Simulation summary

compound, system, functional, remark, result
bare W(110), "reaction MoO2Cl2 → MoO2Cl2* (between the inhibitors) at a full inhibitor layer of ethanol (bound by EtOH → C2H5O* + ½ H2; 6.7 per nm²), less one molecule per cell,, 1.48 nm² cell", optB88-vdW//r²SCAN+rVV10, "not checked against measurements; the inhibitors move aside, over an unknown barrier; the reference layer relaxed to a lower form; the top may be a constrained point on the way into the layer", ΔETS (vs. separated reactants) -0.43 eV
clean Ru(0001), "reaction C3H8N* + H2O → NMe3 + OH* at a full inhibitor layer of trimethylamine (bound by NMe3 → C3H8N* + ½ H2; 3.2 per nm²), 1.57 nm² cell", RPBE//r²SCAN+rVV10, r2SCAN+rVV10 missed its lab check on layers' densities and losses, "ΔETS (vs. separated reactants) 1.08 eV; final-state energy with products adsorbed, relative to reactants at infinite separation 0.13 eV; ΔEr for non-interacting reactants going to non-interacting products -0.62 eV; ΔE_rxn (separated reactants → separated products, surface annealed) -0.89 eV; reaction energy for desorption of the gaseous product -0.75 eV"
amorphous HfO2 with 6.7 OH per 100 Å² of surface, "reaction [C2H4S2]H* + Hf(NMe2)4 → [C2H4S2]Hf(NMe2)3* + HNMe2 (Hf(NMe2)4 = tetrakis(dimethylamido)hafnium) at a full inhibitor layer of 1,2-ethanedithiol (bound by ethanedithiol + OH* → C2H5S2* + H2O; 3.3 per nm²), 1.19 nm² cell", HSE06-D3(BJ)//r²SCAN+rVV10, not checked against measurements; one patch of a glass that a learned potential made, "ΔETS (vs. separated reactants) -0.59 eV; reaction barrier from the adsorbed state 0.32 eV; final-state energy with products adsorbed, relative to reactants at infinite separation -1.78 eV; ΔEr for non-interacting reactants going to non-interacting products -1.03 eV"